| Formula | Symmetry | Theory | Remark | Alloy formation enthalpy from the Amm2 parent compounds Sr2AgZn and La2AgZn [meV atom⁻¹] |
|---|---|---|---|---|
| Ag2LaSr3Zn2 | Cm, monoclinic | vdW-DF2 | doubtful: it includes the strain energy of another functional's geometry | 9.166 |